DFT results

With r²SCAN + T-matrix, we obtain for As on B's site in BN [F-43m] (neutral) (remark: not checked against measurements) a lowest phonon resonance frequency (sharp or broad resonance) in the scattering phase shifts of 6.7 THz.
With r²SCAN + T-matrix, we obtain for Sb on C's site in C [Fd-3m] (neutral, 1 unpaired electron) (remark: not checked against measurements; leaves out scattering by the defect's spin or reorientation; rough, as its electronic state depends on the k-points; the force constants are rough; sensitive to a small gap between the defect's levels) a lowest phonon resonance frequency (sharp or broad resonance) in the scattering phase shifts of 5.4 THz.
Calculations on a Na(In) center in GaInO4Zn [R3m, #160] (modeled as ordered, uncharged defect) with HSE06 (partly with r²SCAN force constants) + T-matrix (remark: not checked against measurements; the real, disordered material conducts heat much less well) yield a lowest phonon resonance frequency (sharp or broad resonance) in the scattering phase shifts of 2.6 THz.
Calculations on a Na(C) center in 4H-CSi (4H polytype, off-site Na_C(h) resembling Na_i next to V_C, charge state +2, 1 unpaired electron) with r²SCAN + T-matrix (remark: not checked against measurements; the defect's scattering is probably a little low; a charged defect's resonance can depend on the cell's size; leaves out scattering by the defect's spin or reorientation) yield a lowest phonon resonance frequency (sharp or broad resonance) in the scattering phase shifts of 3.4 THz.
With r²SCAN + T-matrix, we obtain for an Ag(Ge) center in zinc-blende GeSi (ordered model, q = -1) (remark: not checked against measurements; rough, as its electronic state depends on the k-points; the real, disordered material conducts heat much less well; sensitive to a small gap between the defect's levels) a lowest phonon resonance frequency (sharp or broad resonance) in the scattering phase shifts of 1.8 THz.
With r²SCAN + T-matrix, we obtain for a H(Se) center in zinc-blende SeZn [F-43m, #216] (q = +1, H displaced from the lattice site after relaxation) (remark: not checked against measurements; the defect's scattering is probably a little low; a charged defect's resonance can depend on the cell's size) a lowest phonon resonance frequency (sharp or broad resonance) in the scattering phase shifts of 2.3 THz.
With r²SCAN + T-matrix, we obtain for a Ga(Si) center in beta-N4Si3 (charge state q = 0, spin S = 1/2) (remark: not checked against measurements; leaves out scattering by the defect's spin or reorientation; this method makes the pure crystal's conductivity far too high; sensitive to a small gap between the defect's levels) a lowest phonon resonance frequency (sharp or broad resonance) in the scattering phase shifts of 5.0 THz.
Calculations on Na on Al's site in wurtzite AlN [P63mc] (charge -2) with PBEsol (partly with r²SCAN force constants) + T-matrix (remark: not checked against measurements; the defect's scattering is probably a little low; a charged defect's resonance can depend on the cell's size) yield a lowest phonon resonance frequency (sharp or broad resonance) in the scattering phase shifts of 5.0 THz.
Calculations on Pt on Zn's site in wurtzite ZnO [P63mc] (charge -1, 1 unpaired electron, Pt relaxed off the site) with PBEsol (partly with r²SCAN force constants) + T-matrix (remark: not checked against measurements; the defect's scattering is probably a little low; a charged defect's resonance can depend on the cell's size; leaves out scattering by the defect's spin or reorientation) yield a lowest phonon resonance frequency (sharp or broad resonance) in the scattering phase shifts of 1.0 THz.
Calculations on a Si(N) center in hexagonal GaN (charge state q = 0, spin S = 1/2) with r²SCAN + T-matrix (remark: not checked against measurements; leaves out scattering by the defect's spin or reorientation; the change in the bonds probably reaches beyond the atoms calculated) yield a lowest phonon resonance frequency (sharp or broad resonance) in the scattering phase shifts of 3.3 THz.
Calculations on a B(Ga) center in corundum-type Ga2O3 (q = +4, B displaced from the lattice site after relaxation) with PBEsol (partly with r²SCAN force constants) + T-matrix (remark: not checked against measurements; the defect's scattering is probably a little low; a charged defect's resonance can depend on the cell's size; rough, as an atom is too loosely held to be harmonic) yield a lowest phonon resonance frequency (sharp or broad resonance) in the scattering phase shifts of 1.5 THz.
Calculations on a Zn(i) center in zinc-blende AlP [F-43m, #216] (in the q = +2 charge state) with PBEsol (partly with r²SCAN force constants) + T-matrix (remark: not checked against measurements; the defect's scattering is probably a little low; a charged defect's resonance can depend on the cell's size) yield a lowest phonon resonance frequency (sharp or broad resonance) in the scattering phase shifts of 5.3 THz.
Calculations on a N(Sb) center in AlSb [F-43m, #216] (charge state q = 0) with r²SCAN + T-matrix (remark: not checked against measurements) yield a lowest phonon resonance frequency (sharp or broad resonance) in the scattering phase shifts of 3.2 THz.
With PBEsol (partly with r²SCAN force constants) + T-matrix, we obtain for H on O's site in α-Al2O3 [R-3c] (charge -2, 1 unpaired electron, H relaxed off the site, like an interstitial beside a vacancy) (remark: not checked against measurements; the defect's scattering is probably a little low; a charged defect's resonance can depend on the cell's size; leaves out scattering by the defect's spin or reorientation) a lowest phonon resonance frequency (sharp or broad resonance) in the scattering phase shifts of 3.4 THz.
With HSE06 (partly with r²SCAN force constants) + T-matrix, we obtain for the O vacancy in monoclinic HfO2 [P21/c, #14] (threefold-coordinated O site, +2 charge state) (remark: not checked against measurements; the defect's scattering is probably a little low; a charged defect's resonance can depend on the cell's size; the host's anharmonic force constants fit less well than usual; a lower structure may have been missed; this charge state may not be the stable one) a lowest phonon resonance frequency (sharp or broad resonance) in the scattering phase shifts of 3.1 THz.
Calculations on Fe on In's site in bixbyite In2O3 [Ia-3] (S6-symmetric In site, neutral, 5 unpaired electrons) with r²SCAN + T-matrix (remark: not checked against measurements; leaves out scattering by the defect's spin or reorientation) yield a lowest phonon resonance frequency (sharp or broad resonance) in the scattering phase shifts of 3.7 THz.